crystal; symmetry; system; theory; remark; result
HfTiSe2Te2; P3m1; P-on-Te substitution (site 2 of 4), 1 in every 12 substituted; r2SCAN+D3(BJ); -; substitution energy 0.95 eV
Cs2RbAsF6; Fm-3m; -; hybrid DFT (HSE06); -; "lattice constant a 9.509 Å; density 4.173 g/cm³; mean distance to the nearest neighbour 2.384 Å; shortest distance between two atoms 2.056 Å"
Zr4C3P; P63/mmc; neutral missing C atom (site 1 of 2), relative to the pure elements, supercell of 48 atoms; hybrid DFT (HSE06); doubtful: it includes the strain energy of another functional's geometry; formation energy 1.58 eV
Mg3La3Cu3As2P4; Cm; -; AM05; doubtful; electron effective mass 0.48 m_e
MgPbS2; R-3m; (11-20) surface, 3.9 Å film; hybrid DFT (HSE06); -; calculated smallest direct gap 3.760 eV
La2WMoC3(010); Cm; slab thickness = 6.8 Å; DFT (r2SCAN); -; density of states within about 0.2 eV of the Fermi level 0.596 states/eV per atom
MgSnP; -; slab model of the (100) surface, approximately 9 Å thick, indexed in the ordered unit cell, with Cd on the outermost Mg sites; DFT (r2SCAN); doubtful; density of states within about 0.2 eV of the Fermi level 0.293 states/eV per atom
Cd3ZnSe3Te(010); Cm; slab thickness = 6.4 Å; hybrid DFT (HSE06); -; calculated band gap 2.60 eV
Rb2SrSnTe4; I-42m; (001) surface, 8.0 Å film; hybrid DFT (HSE06); -; "mean distance to the nearest neighbour 3.025 Å; distance between the film's outermost nuclei 7.730 Å; shortest distance between two atoms 2.718 Å"
YZn3N3; P63/mmc; Si substituting for N (6-fold site), 16.7% Si; DFT (LDA); doubtful; "net spin moment of the cell 0.001 μB; largest spin moment on one atom 0.000 μB"
InGa3AsSb3; Amm2; -; hybrid DFT (HSE06); -; "lattice constant a 4.336 Å; lattice constant b 8.650 Å; lattice constant c 12.28 Å; density 5.511 g/cm³; mean distance to the nearest neighbour 2.585 Å; mean distance from As to its 4 nearest neighbours 2.575 Å"
BaSrMgPd; R3m; -; DFT (r2SCAN); -; density of states within about 0.4 eV of the Fermi level 0.732 states/eV per atom
CaLaPt2Ni6B2; P6/mmm; neutral missing B atom, supercell of 36 atoms; hybrid DFT (HSE06); -; density of states within about 0.4 eV of the Fermi level 0.299 states/eV per atom
RbCl2F; P4/mmm; -; hybrid DFT (HSE06); -; electron effective mass 0.61 m_e
HfIrCoIn; F-43m; -; PBEsol+DMFT; -; "largest lasting moment of a d shell in the paramagnet 0.781 μB; largest instantaneous moment of a d shell 1.540 μB; mass enhancement of the quasiparticles 2.459"
Ti3Cu; Pm-3n; neutral Cu vacancy, 32-atom cell; SOGGA; -; density of states within about 0.4 eV of the Fermi level 1.308 states/eV per atom
BaRuPtO6; P312; (11-20) surface, 10.5 Å film; hybrid DFT (HSE06); -; calculated band gap 1.23 eV
Ni2AuAl5; P2; -; DFT (PBEsol); -; volume 13.9 Å³/atom
Mg2Ag2BiSb; Imma; -; hybrid DFT (HSE06); -; density of states within about 0.4 eV of the Fermi level 0.138 states/eV per atom
Y2NiF8; C2/m; neutral missing F atom (next to 1 Ni and 1 Y), supercell of 33 atoms; r2SCAN+rVV10; -; "net spin moment of the cell 5 μB; largest spin moment on one atom 1.754 μB"
Cu7BiO12; Im-3; neutral O vacancy, 40-atom cell; hybrid DFT (HSE06); -; density of states within about 0.4 eV of the Fermi level 0.241 states/eV per atom
Mg2Cu3Zn; P63/mmc; -; GAM; -; density of states within about 0.4 eV of the Fermi level 0.334 states/eV per atom
TlSbF6; C2/m; -; hybrid DFT (HSE06); -; calculated smallest direct gap 5.629 eV
Ag2SbTe2Se; Cmc21; -; hybrid DFT (HSE06); -; calculated band gap 0.00 eV
Zr2TiVN4(11-20); R3m; slab thickness = 4.6 Å; optPBE-vdW; -; work function 3.46 eV
Ti2SnS6; P-31m; Bi-on-Ti substitution, 1 in every 6 substituted; PET-OMat-S (machine-learned potential); doubtful: it includes the strain energy of another functional's geometry; substitution energy 3.63 eV
Be2H4BNO3F2; R3; Si-on-B substitution, 1 in every 4 substituted; r2SCAN+D3(BJ); -; "net spin moment of the cell 1 μB; largest spin moment on one atom 0.132 μB"
TaTiSi2; -; slab model of the (11-20) surface, around 7 Å thick, {110} surface in the parent cubic setting, substitutional Al on the outermost Si sites; r2SCAN+rVV10; -; work function 3.77 eV
Pd3Cu2In(010); Cmmm; slab thickness = 18.5 Å; OFR2; doubtful: it includes the strain energy of another functional's geometry; surface energy 1.33 J/m2
tetratantalum hafnium pentacarbide (HfTa4C5); I4/mmm; -; PET-OMat-S (machine-learned potential); -; formation energy -0.72 eV/atom
Zr2PdS6; P-1; -; DFT (PBEsol); -; hole mass (harmonic mean over directions) 0.664 m_e
calcium ruthenium trioxide (CaRuO3); Pnma; (001) slab, slab thickness = 7.9 Å; r2SCAN+rVV10; doubtful: it includes the strain energy of another functional's geometry; surface energy 1.64 J/m2